Calculated properties

Formula & Symmetry & Case & Functional & Remark & Result \\
\hline
α-Al2O3 & R-3c & P on Al's site, charge -2, P relaxed off the site, no free-carrier scattering, 1e20 defects/cm³, averaged over directions & r2SCAN + T-matrix and Boltzmann transport & this method missed its lab check on dopants that give free carriers; the defect's scattering is probably a little low & lattice thermal conductivity at 300 K with defect scattering from force-constant changes only 27.1 W/m·K \\
α-Ga$_{2}$O$_{3}$ & No. 167 & tin substitutional on gallium, q = +1, defect density 1×10²⁰ cm⁻³, without phonon-carrier scattering, orientational average & HSE06 (partly with r2SCAN force constants) + T-matrix and Boltzmann transport & the same calculation in r2SCAN missed its lab check on dopants that give free carriers; the defect's scattering is probably a little low & phonon thermal conductivity at 300 K with mean free paths limited to 20 nm by boundary scattering 5.53 W/m·K; phonon thermal conductivity at 300 K with mean free paths limited to 100 nm by boundary scattering 8.36 W/m·K; phonon thermal conductivity at 300 K with mean free paths limited to 1000 nm by boundary scattering 12.1 W/m·K \\
3C-SiC & - & rhodium substitutional on silicon, q = +1, defect density 1×10²⁰ cm⁻³, without phonon-carrier scattering & PBEsol (partly with r2SCAN force constants) + T-matrix and Boltzmann transport & the same calculation in r2SCAN missed its lab check on dopants that give free carriers; may not be converged in the phonon mesh; from a small supercell, whose images affect the defect strongly & lattice thermal conductivity at 300 K with defect scattering from the mass difference only 206 W/m·K \\
MgO & - & arsenic substitutional on oxygen, q = -1, defect density 1×10²⁰ cm⁻³, without phonon-carrier scattering & HSE06 (partly with r2SCAN force constants) + T-matrix and Boltzmann transport & the same calculation in r2SCAN missed its lab check on dopants that give free carriers & lattice thermal conductivity at 300 K with defect scattering from the mass difference only 45.8 W/m·K \\
AlN & - & rhenium substitutional on aluminum, charge state +2, 2 unpaired electrons, free-carrier scattering neglected, directionally averaged & PBEsol (partly with r2SCAN force constants) + T-matrix and Boltzmann transport & the same calculation in r2SCAN missed its lab check on dopants that give free carriers; the defect's scattering is probably a little low; leaves out scattering by the defect's spin or reorientation & κ$_{lat}$(300 K) at a defect concentration of 1×10¹⁷ cm⁻³ 309 W/m·K; lattice thermal conductivity at 300 K for a defect concentration of 1 × 10¹⁸ cm⁻³ 288 W/m·K; lattice thermal conductivity at 300 K for a defect concentration of 1 × 10¹⁹ cm⁻³ 215 W/m·K; lattice heat conductivity for 1 × 10²⁰ defects per cubic centimetre at 300 K 90.8 W/m·K; κ$_{ph}$ (T = 300 K, n$_{def}$ = 1 × 10²¹ cm⁻³) 21.7 W/m·K \\
diamond-cubic Ge & Fd-3m & interstitial H, charge +1, no free-carrier scattering, 1e20 defects/cm³ & r2SCAN + T-matrix and Boltzmann transport & this method missed its lab check on dopants that give free carriers; rough, as an atom is too loosely held to be harmonic & lattice thermal conductivity at 300 K with defect scattering from force-constant changes only (defect mass neglected) 52.4 W/m·K \\
diamond (C) & - & substitutional cadmium dopant, q = -2, defect density 1×10²⁰ cm⁻³, without phonon-carrier scattering & HSE06 (partly with r2SCAN force constants) + T-matrix and Boltzmann transport & the same calculation in r2SCAN missed its lab check on dopants that give free carriers; from a small supercell, whose images affect the defect strongly & lattice thermal conductivity at 300 K with defect scattering from the mass difference only 574 W/m·K; lattice thermal conductivity at 300 K with defect scattering from force-constant changes only 925 W/m·K \\
InAs & - & antimony substitutional on indium, q = +2, without phonon-carrier scattering & r2SCAN + T-matrix and Boltzmann transport & this method missed its lab check on dopants that give free carriers; the defect's scattering is probably a little low; the host's gap nearly or wholly closes in this functional & κ$_{lat}$(300 K) at a defect concentration of 1×10¹⁷ cm⁻³ 24.2 W/m·K; lattice thermal conductivity at 300 K for a defect concentration of 1 × 10¹⁸ cm⁻³ 24.1 W/m·K; lattice thermal conductivity at 300 K for a defect concentration of 1 × 10¹⁹ cm⁻³ 23.4 W/m·K; lattice heat conductivity for 1 × 10²⁰ defects per cubic centimetre at 300 K 19.3 W/m·K; κ$_{ph}$ (T = 300 K, n$_{def}$ = 1 × 10²¹ cm⁻³) 11.6 W/m·K \\
diamond cubic Si & Fd-3m & interstitial K, charge +1, no free-carrier scattering & r2SCAN + T-matrix and Boltzmann transport & this method missed its lab check on dopants that give free carriers & κ$_{lat}$(300 K) at a defect concentration of 1×10¹⁷ cm⁻³ 165 W/m·K; lattice thermal conductivity at 300 K for a defect concentration of 1 × 10¹⁸ cm⁻³ 162 W/m·K; lattice thermal conductivity at 300 K for a defect concentration of 1 × 10¹⁹ cm⁻³ 144 W/m·K; lattice heat conductivity for 1 × 10²⁰ defects per cubic centimetre at 300 K 88.0 W/m·K; κ$_{ph}$ (T = 300 K, n$_{def}$ = 1 × 10²¹ cm⁻³) 36.7 W/m·K \\
AlSb & F-43m & Te on Sb's site, charge +1, no free-carrier scattering & HSE06 (partly with r2SCAN force constants) + T-matrix and Boltzmann transport & the same calculation in r2SCAN missed its lab check on dopants that give free carriers; the defect's scattering is probably a little low & κ$_{lat}$(300 K) at a defect concentration of 1×10¹⁷ cm⁻³ 68.6 W/m·K; lattice thermal conductivity at 300 K for a defect concentration of 1 × 10¹⁸ cm⁻³ 68.4 W/m·K; lattice thermal conductivity at 300 K for a defect concentration of 1 × 10¹⁹ cm⁻³ 67.2 W/m·K; lattice heat conductivity for 1 × 10²⁰ defects per cubic centimetre at 300 K 58.4 W/m·K; κ$_{ph}$ (T = 300 K, n$_{def}$ = 1 × 10²¹ cm⁻³) 35.0 W/m·K \\
GaAs & - & silicon substitutional on gallium, q = +1, without phonon-carrier scattering & r2SCAN + T-matrix and Boltzmann transport & this method missed its lab check on dopants that give free carriers; the defect's scattering is probably a little low & κ$_{lat}$(300 K) at a defect concentration of 1×10¹⁷ cm⁻³ 42.6 W/m·K; lattice thermal conductivity at 300 K for a defect concentration of 1 × 10¹⁸ cm⁻³ 42.4 W/m·K; lattice thermal conductivity at 300 K for a defect concentration of 1 × 10¹⁹ cm⁻³ 41.3 W/m·K; lattice heat conductivity for 1 × 10²⁰ defects per cubic centimetre at 300 K 34.8 W/m·K; κ$_{ph}$ (T = 300 K, n$_{def}$ = 1 × 10²¹ cm⁻³) 20.5 W/m·K \\
zinc-blende AlAs & F-43m & Zn on Al's site, charge -1, no free-carrier scattering, 1e20 defects/cm³ & PBEsol (partly with r2SCAN force constants) + T-matrix and Boltzmann transport & the same calculation in r2SCAN missed its lab check on dopants that give free carriers; the defect's scattering is probably a little low & lattice thermal conductivity at 300 K with defect scattering from force-constant changes only 60.2 W/m·K \\